Computed values

According to PET-OMat-S (machine-learned potential), Ir$_{2}$NiGa [No. 123] has a volume of 13.4 Å³ per atom.
According to DFT (r2SCAN), 4H-Ag [P63/mmc] (+1% biaxial strain in the (0001) plane) has an electronic density of states near the Fermi level (within about 0.2 eV) of 0.267 states/eV per atom, a mean Fermi speed of 14.17 10⁵ m/s and an average in-plane stress (tensile positive) of 1.639 GPa.
At the DFT (LDA) level, TiSTe [No. 187] (P = 6 GPa) shows a net spin moment of 0.00 μ_B/atom.
At the PET-MAD-S 1.6 (machine-learned potential) level, ScVB$_{4}$ [No. 191] shows a second-order elastic constant C$_{44}$ of 191.5 GPa, a polycrystalline Poisson's ratio ν (Hill average) of 0.101, a longitudinal wave velocity of the polycrystalline aggregate of 10.02 km/s, a shear sound speed (polycrystalline) of 6.675 km/s and a Debye temperature derived from elastic moduli of 1052 K.